Simulation summary

formula; symmetry; system; functional; mean atomic volume [Å3/atom]
In5GaSb5As; P3m1, No. 156; (0001) biaxial strain, ε = -0.75%; PBEsol; 32.2